DFT results

According to rev-vdW-DF2//r²SCAN+rVV10, the reaction Hf(NMe2)4 → C8H23HfN4* + H* (by C-H scission; Hf(NMe2)4 = tetrakis(dimethylamido)hafnium) at a full inhibitor layer of pyridine (bound by pyridine → C5H4N* + ½ H2; 4.6 per nm²), less one molecule per cell, on clean (110) surface of molybdenum (surface cell area 1.54 nm²) (remark: not checked against measurements) has a ΔE‡ relative to the separated reactants of 0.42 eV, an activation barrier from the adsorbed state of 0.96 eV, a change in transition-state energy due to the inhibitor (inhibited − uninhibited, most favorable site on each) of 3.24 eV and a reaction energy to the adsorbed products, relative to the separated reactants of -0.16 eV.
According to rev-vdW-DF2 on r²SCAN+rVV10 geometries, the reaction Si-CH3 + H2O → Si-OH + CH4 of one molecule with one Si-CH3 bond in non-crystalline SiCN hydrogenated to 39 at.% H (cell formula Si$_{36}$N$_{22}$C$_{28}$H$_{54}$) (attack on Si bonded to 2 N and 2 C, cleaving one 1.87 Å bond to C that carries 3 H and 1 Si, at 109°, 110° and 114° to that bond, site chosen for low TS energy) (remark: barely checked against measurements; the glass is a bond-switching model; probably about 0.2 eV too low, to judge by coupled cluster on molecules) has a relative TS energy ΔE$_{TS}$ (w.r.t. the gas-phase reactant and guest-free glass) of 1.30 eV and an E$_a$ (from the molecule's lowest state next to the bond) of 1.82 eV.
At the r²SCAN+rVV10 level, the reaction [C4H12NSi]* + Mo(NMe2)4 → NMe2* + [C4H12NSi]Mo(NMe2)3* (Mo(NMe2)4 = tetrakis(dimethylamido)molybdenum) at a full inhibitor layer of bis(dimethylamino)dimethylsilane (bound by SiMe2(NMe2)2 → SiC4H12N* + C2H6N*; 1.3 per nm²) on clean (110) surface of tungsten (surface cell area 1.48 nm²) (remark: not checked against measurements; from a constrained structure, not a true saddle) shows a ΔE‡ relative to the separated reactants of 3.10 eV and an activation barrier from the adsorbed state of 3.77 eV.
According to RPBE//r²SCAN+rVV10, the reaction La-O-H* + Hf(NMe2)4 → La-O-Hf(NMe2)3* + HNMe2 (next cycle's ligand exchange; following O-H* + LaCp3 → O-La(C5H5)2* + CpH and then O-La(C5H5)2* + H2O → O-La(C5H5)(OH)* + CpH and then O-La(C5H5)(OH)* + H2O → O-La(OH)2* + CpH; the grafted La is bonded to two O and two OH of the surface) on α-cristobalite SiO2(101) with 4.9 single silanols per nm² (1.63 nm² cell) (remark: r2SCAN+rVV10 missed its lab check on barriers; a barrierless path may exist; a lower path may exist) has a ΔE$_{TS}$ with reactants at infinite separation as reference of 0.18 eV, a reverse barrier from the adsorbed products of 1.32 eV and an overall reaction barrier, maximum energy rise from any state to a subsequent state, including product desorption of 0.53 eV.
At the r²SCAN+rVV10 level, the reaction Hf(NMe2)4 → C8H23HfN4* + H* (by C-H scission; Hf(NMe2)4 = tetrakis(dimethylamido)hafnium) at a full inhibitor layer of butylphosphonic acid (bound by BuPO3H2 → PC4H10O3* + ½ H2; 5.4 per nm²), less one molecule per cell, on clean (111) surface of copper (surface cell area 1.48 nm²) (remark: not checked against measurements; a surface atom is drawn up, over an unknown barrier; from a constrained structure, not a true saddle; the inhibitors move aside, over an unknown barrier; the reference layer relaxed to a lower form) shows a ΔE‡ relative to the separated reactants of 2.71 eV and an activation barrier from the adsorbed state of 3.26 eV.
At the HSE06-D3(BJ)//r²SCAN+rVV10 level, the reaction [C11H19O2]* + HfCp(NMe2)3 → NMe2* + [C11H19O2]Hf(C5H5)(NMe2)2 (HfCp(NMe2)3 = (cyclopentadienyl)tris(dimethylamido)hafnium) at a full inhibitor layer of 2,2,6,6-tetramethyl-3,5-heptanedione (enol) (bound by Hthd + NH2* → C11H19O2* + NH3; 1.7 per nm²) on non-crystalline Si$_3$N$_4$ with 4.3 surface NH$_2$ and 4.3 surface NH per square nanometer (surface cell area 1.16 nm²) (remark: not checked against measurements; from a constrained structure, not a true saddle; its edge-sharing tetrahedra may be unusually reactive; one patch of a glass that a learned potential made; the slab has a lower form) shows a ΔE‡ relative to the separated reactants of 7.12 eV and an activation barrier from the adsorbed state of 7.87 eV.
At the rev-vdW-DF2//r²SCAN+rVV10 level, the reaction O-H* + MoCl5 → O-MoCl4* + HCl at a full inhibitor layer of iodoethane (bound by EtI + H* → C2H5* + HI; 4.5 per nm²), less one molecule per cell, on non-crystalline Al$_2$O$_3$ with 7.2 surface OH groups per square nanometer (surface cell area 1.11 nm²) (remark: not checked against measurements; one patch of a glass that a learned potential made; the slab has a lower form) shows a ΔE‡ relative to the separated reactants of 0.13 eV, an activation barrier from the adsorbed state of 0.75 eV, a change in transition-state energy due to the inhibitor (inhibited − uninhibited, most favorable site on each) of 1.14 eV, a reaction energy to the adsorbed products, relative to the separated reactants of -0.82 eV and a reaction energy including product desorption, relative to the separated reactants of -0.61 eV.
According to r²SCAN+rVV10, the reaction Si-H + H2O → Si-OH + H2 of one molecule with one Si-H bond in amorphous Si$_{40}$C$_{44}$H$_{60}$ (SiC:H, [H] = 42 at.%) (single representative bond, r = 1.48 Å, attacked Si: r(Si-H) = 1.48 Å, r(Si-C) = 1.92/1.93/2.03 Å, leaving H: bound to 1 Si) (remark: barely checked against measurements; the glass is a bond-switching model; probably about 0.2 eV too low, to judge by coupled cluster on molecules) has a relative TS energy ΔE$_{TS}$ (w.r.t. the gas-phase reactant and guest-free glass) of 1.85 eV and an E$_a$ (from the molecule's lowest state next to the bond) of 2.07 eV.
At the PBE0-D3(BJ) on r²SCAN+rVV10 geometries level, the reaction Si-O + HF → Si-F + H-O of one molecule with one Si-O bond in amorphous SiOCN containing 11 atomic percent hydrogen (modeled as Si$_{40}$O$_{40}$N$_{18}$C$_{10}$H$_{14}$) (one typical site, d(Si–O) = 1.63 Å, ∠Si–O–Si = 126°, attacked Si coordination 2 O + 1 N + 1 C, leaving O coordination 2 Si) (remark: barely checked against measurements; the glass is a bond-switching model; probably about 0.2 eV too low, to judge by coupled cluster on molecules; the attacked bond doesn't fully break) shows a relative TS energy ΔE$_{TS}$ (w.r.t. the gas-phase reactant and guest-free glass) of 1.26 eV and an E$_a$ (from the molecule's lowest state next to the bond) of 1.96 eV.
At the rev-vdW-DF2//r²SCAN+rVV10 level, the reaction Ru(tmm)(CO)3 → Ru(tmm)(CO)2* + CO* (Ru(tmm)(CO)3 = tricarbonyl(trimethylenemethane)ruthenium) at a full inhibitor layer of acetylacetone (enol) (bound by Hacac → C5H7O2* + ½ H2; 2.7 per nm²) on bare Co(0001) (1.47 nm² cell) (remark: not checked against measurements; from a constrained structure, not a true saddle; the inhibitors move aside, over an unknown barrier) shows a ΔE‡ relative to the separated reactants of 1.48 eV, an activation barrier from the adsorbed state of 1.92 eV and a change in transition-state energy due to the inhibitor (inhibited − uninhibited, most favorable site on each) of 3.89 eV.
According to r²SCAN+rVV10, the reaction O-H* + Hf(MeCp)2Me(OMe) → O-Hf(MeCp)2Me* + MeOH (Hf(MeCp)2Me(OMe) = methoxo(methyl)bis(methylcyclopentadienyl)hafnium) at a full inhibitor layer of butanethiol (bound by BuSH + OH* → C4H9S* + H2O; 3.3 per nm²), less one molecule per cell, on non-crystalline HfO$_2$ with 6.7 surface OH groups per square nanometer (surface cell area 1.19 nm²) (remark: not checked against measurements; one patch of a glass that a learned potential made) has a ΔE‡ relative to the separated reactants of -0.49 eV, an activation barrier from the adsorbed state of 0.42 eV, a change in transition-state energy due to the inhibitor (inhibited − uninhibited, most favorable site on each) of 0.22 eV, a reaction energy to the adsorbed products, relative to the separated reactants of -0.62 eV and a reaction energy including product desorption, relative to the separated reactants of 0.11 eV.
According to r²SCAN on r²SCAN+rVV10 geometries, the reaction Si-H + HF → Si-F + H2 of one molecule with one Si-H bond in hydrogenated amorphous silicon carbonitride (SiCN:H) with 21% H (modelled as Si46N32C26H28) (at one 1.48 Å bond picked for a low product, with the attacked Si bonded to 1 H and 3 N, and the leaving H to 1 Si) (remark: barely checked against measurements; the glass is a bond-switching model; this glass's gap and easiest reactions may be those of defects; probably about 0.2 eV too low, to judge by coupled cluster on molecules) has a relative TS energy ΔE$_{TS}$ (w.r.t. the gas-phase reactant and guest-free glass) of 1.35 eV and an E$_a$ (from the molecule's lowest state next to the bond) of 1.68 eV.